Computed values

Ba2InAlO5 (space group P63/mmc)
functional: hybrid DFT (HSE06)
electronic permittivity: 3.35
refractive index: 1.83
birefringence: 0.004
reflectance below the gap: 0.086
electronic polarisability: 15.4 Å³ per formula unit

CaCoOS (space group P63mc, No. 186)
functional: hybrid DFT (HSE06)
electronic permittivity: 4.72
refractive index: 2.17
birefringence: 0.173
reflectance below the gap: 0.137
electronic polarisability: 8.79 Å³ per formula unit

ZnMnAl4Se8 (space group P-4, No. 81)
functional: r²SCAN+rVV10 and HSE06
remark: signs depend on the cell's orientation
piezoelectric strain coefficient (d14): 3.1 pC/N
piezoelectric strain coefficient (d15): -0.1 pC/N
piezoelectric strain coefficient (d31): -0.6 pC/N
piezoelectric strain coefficient (d36): 4.3 pC/N

stannite Cu2ZnGeS4 (space group I-42m, No. 121)
functional: r²SCAN with spin–orbit coupling
remark: The undoped crystal's own electrons and holes change the coefficient by 10 μV/K or more up to 10¹⁹ per cm³ at 900 K, and the second set's often at heavier doping and lower temperature too. Those values hang on the gap, and on giving electrons and holes the same relaxation time. r2SCAN usually makes a gap too narrow. HSE06 gives these bands a gap of 1.64 eV
undoped carriers of each sign (600 K): 2e+16 per cm³
undoped carriers of each sign (900 K): 6.4e+17 per cm³